{"formula": "oxygen vacancy with adjacent nitrogen substitution (2 N for 2 O) close to the interface of amorphous SiO2 on amorphous InGaZnO4 (model 2)", "case": "in the amorphous InGaZnO4, 1.3 Å away from interface 2", "xc": "HISS", "remark": "one site in one model; a metastable level in HSE06; a nearby site is lower; a lower state of another sort isn't counted; the defect moves or rebonds away from this site; includes a wider rearrangement of the stack; an unsure charge correction; the same calculation in HSE06 missed its lab check", "E(+3/+2) − E_V, with E_V of amorphous InGaZnO4 [eV]": 2.08}